First-principles data

Q: What does ωB97M-V//ωB97X-D3(BJ) give for gaseous Sn(SiMe3)Cl2 (name: dichloro(trimethylsilyl)tin) (remark: not checked against measurements)?
A: The adiabatic ionization energy is 6.94 eV.

Task: estimate the ωB97M-V//ωB97X-D3(BJ) result for gaseous (CH3)2CHNCHNH (remark: not checked against measurements).
Answer: adiabatic ionization energy (the cation is rearranged) 5.78 eV

Task: estimate the PBE0-D3(BJ)//ωB97X-D3(BJ) result for gaseous GeH3(SiH3) (name: (silyl)germane) (remark: not checked against measurements).
Answer: adiabatic ionization energy 9.33 eV

Task: estimate the ωB97M-V//ωB97X-D3(BJ) result for gaseous CrCl3 (name: chromium trichloride) (remark: not checked against measurements; unsure, as CCSD(T) disagrees).
Answer: adiabatic ionization energy 10.45 eV

Q: What does ωB97M-V//ωB97X-D3(BJ) give for gaseous GaHFCl (name: chlorofluorohydridogallium) (remark: not checked against measurements)?
A: The adiabatic ionization energy is 11.45 eV, the adiabatic electron affinity is 1.13 eV and the anion vertical detachment energy is 2.34 eV.

Q: What does ωB97M-V//ωB97X-D3(BJ) give for gaseous ScCl2(NHMe2) (name: dichloro(dimethylamine)scandium) (remark: not checked against measurements)?
A: The adiabatic ionization energy is 6.01 eV.

Task: estimate the r²SCAN-D4//ωB97X-D3(BJ) result for gaseous ZnEtI (name: ethyliodozinc) (remark: not checked against measurements).
Answer: adiabatic ionization energy 8.91 eV and adiabatic electron affinity 0.52 eV

Task: estimate the PBE0-D3(BJ)//ωB97X-D3(BJ) result for gaseous PtI3 (name: platinum triiodide) (remark: not checked against measurements; a ground state's spin is unsure).
Answer: adiabatic ionization energy (the cation is rearranged) 8.68 eV

Task: estimate the B2GP-PLYP-D3(BJ)//ωB97X-D3(BJ) result for gaseous MoMeF4 (name: tetrafluoro(methyl)molybdenum) (remark: not checked against measurements; a ground state's spin is unsure).
Answer: adiabatic ionization energy 9.24 eV

Q: What does PBE0-D3(BJ)//ωB97X-D3(BJ) give for gaseous Rh(CO)(NO) (name: carbonyl(nitrosyl)rhodium) (remark: not checked against measurements; the double hybrid and the other functionals disagree)?
A: The adiabatic ionization energy is 8.33 eV and the adiabatic electron affinity is 1.23 eV.

Task: estimate the B2GP-PLYP-D3(BJ)//ωB97X-D3(BJ) result for gaseous InCl(OtBu) (name: (tert-butoxo)chloroindium) (remark: not checked against measurements; the ion is at best metastable).
Answer: adiabatic ionization energy 7.38 eV

Task: estimate the ωB97M-V//ωB97X-D3(BJ) result for gaseous C7H6F2N (SMILES Nc1ccc([C](F)F)cc1) (remark: not checked against measurements).
Answer: adiabatic ionization energy 5.94 eV

Q: What does ωB97M-V//ωB97X-D3(BJ) give for gaseous MnO3 (name: manganese trioxide) (remark: not checked against measurements; unsure, as CCSD(T) disagrees; the double hybrid and the other functionals disagree; spin-contaminated)?
A: The adiabatic ionization energy (the cation is rearranged) is 10.16 eV.

Task: estimate the B2GP-PLYP-D3(BJ)//ωB97X-D3(BJ) result for gaseous TiI (name: titanium monoiodide) (remark: not checked against measurements).
Answer: adiabatic ionization energy 6.75 eV and adiabatic electron affinity 1.28 eV

Task: estimate the B2GP-PLYP-D3(BJ)//ωB97X-D3(BJ) result for gaseous Ga(NEtMe)3 (name: tris(ethylmethylamido)gallium) (remark: not checked against measurements).
Answer: adiabatic ionization energy 7.10 eV, adiabatic electron affinity 0.04 eV and anion vertical detachment energy 1.08 eV

Task: estimate the PBE0-D3(BJ)//ωB97X-D3(BJ) result for gaseous AlMeCl (name: chloro(methyl)aluminium).
Answer: adiabatic ionization energy 7.02 eV

Task: estimate the r²SCAN-D4//ωB97X-D3(BJ) result for gaseous SiFClBr2 (name: dibromochlorofluorosilane).
Answer: adiabatic ionization energy 10.46 eV

Task: estimate the ωB97M-V//ωB97X-D3(BJ) result for gaseous Si(CH2Ph)Cl2 (name: (benzyl)dichlorosilicon) (remark: not checked against measurements).
Answer: adiabatic ionization energy (the cation is rearranged) 6.62 eV

Q: What does ωB97M-V//ωB97X-D3(BJ) give for gaseous CF3CFCF2CF3 (remark: not checked against measurements)?
A: The adiabatic ionization energy (the cation is rearranged) is 9.36 eV.

Q: What does ωB97M-V//ωB97X-D3(BJ) give for gaseous SF2Cl (name: chlorodifluorosulfur)?
A: The adiabatic ionization energy is 8.05 eV and the adiabatic electron affinity is 3.49 eV.

Task: estimate the ωB97M-V//ωB97X-D3(BJ) result for gaseous Mn(CO)2 (name: dicarbonylmanganese) (remark: unsure, as CCSD(T) disagrees).
Answer: adiabatic ionization energy 6.16 eV

Q: What does ωB97M-V//ωB97X-D3(BJ) give for gaseous HfF3(NHMe2) (name: (dimethylamine)trifluorohafnium) (remark: not checked against measurements)?
A: The adiabatic ionization energy is 5.46 eV.

Q: What does r²SCAN-D4//ωB97X-D3(BJ) give for gaseous MoH2Cl2 (name: dichlorodihydridomolybdenum) (remark: not checked against measurements; a ground state's spin is unsure)?
A: The adiabatic ionization energy (the cation is rearranged) is 8.77 eV.

Q: What does PBE0-D3(BJ)//ωB97X-D3(BJ) give for gaseous WCl5(NEtMe) (name: pentachloro(ethylmethylamido)tungsten) (remark: not checked against measurements; the ion is at best metastable)?
A: The adiabatic ionization energy is 8.52 eV.

Q: What does PBE0-D3(BJ)//ωB97X-D3(BJ) give for gaseous CF2CFCF2 (name: pentafluoroallyl radical)?
A: The adiabatic ionization energy is 7.83 eV.

Task: estimate the r²SCAN-D4//ωB97X-D3(BJ) result for gaseous GaI3 (name: gallium triiodide) (remark: not checked against measurements).
Answer: adiabatic ionization energy 9.17 eV and adiabatic electron affinity 2.25 eV

Q: What does CCSD(T)//ωB97X-D3(BJ) give for gaseous RuS3 (name: ruthenium trisulfide) (remark: not checked against measurements; a large triples correction)?
A: The adiabatic ionization energy (the cation is rearranged) is 8.83 eV.

Task: estimate the ωB97M-V//ωB97X-D3(BJ) result for gaseous Al(CH2tBu)Cl (name: chloro(neopentyl)aluminium) (remark: not checked against measurements).
Answer: adiabatic ionization energy 6.26 eV

Q: What does ωB97M-V//ωB97X-D3(BJ) give for gaseous Co(CO)2 (name: dicarbonylcobalt) (remark: unsure, as CCSD(T) disagrees)?
A: The adiabatic ionization energy is 6.65 eV.

Task: estimate the PBE0-D3(BJ)//ωB97X-D3(BJ) result for gaseous GeBr3I (name: tribromoiodogermane) (remark: not checked against measurements).
Answer: adiabatic ionization energy 9.57 eV and adiabatic electron affinity 2.49 eV

Q: What does B2GP-PLYP-D3(BJ)//ωB97X-D3(BJ) give for gaseous Ni(CNMe) (name: (methyl isocyanide)nickel) (remark: not checked against measurements)?
A: The adiabatic ionization energy is 7.09 eV.

Q: What does r²SCAN-D4//ωB97X-D3(BJ) give for gaseous NHCl2 (name: dichloroamine) (remark: not checked against measurements)?
A: The adiabatic ionization energy is 9.31 eV, the adiabatic electron affinity (the anion is in loosely held pieces) is 2.46 eV and the anion vertical detachment energy (the anion is in loosely held pieces) is 4.02 eV.